DFT (r2SCAN) run on zinc-blende GaAs (space group F-43m), interstitial Mn, charge +2, 5 unpaired electrons finished: interatomic separation r(Mn-As) for the 4 As atoms closest to Mn = 2.52 Å, force constant k of the Mn–As stretch (4 nearest As atoms) = 4.3 eV/Å², interatomic separation r(Mn-Ga) for the 6 Ga atoms closest to Mn = 2.94 Å, force constant k of the Mn–Ga stretch (6 nearest Ga atoms) = 1.4 eV/Å²